P21/c monoclinic phase of Hf₀.₅Zr₀.₅O₂ with K dopants at 6.25% of cation sites and charge-neutralizing O vacancies at 4.69% of sites, zero stress, one Hf₁₅Zr₁₅K₂O₆₁ special quasirandom structure (SQS) | r²SCAN+rVV10 | effective coordination number (ECN) of K 5.2 | mean bond distance of K to its bonded neighbours 2.544 Å | effective coordination number (ECN) of Hf 6.5 | mean bond distance of Hf to its bonded neighbours 2.118 Å | effective coordination number (ECN) of Zr 6.4 | mean bond distance of Zr to its bonded neighbours 2.130 Å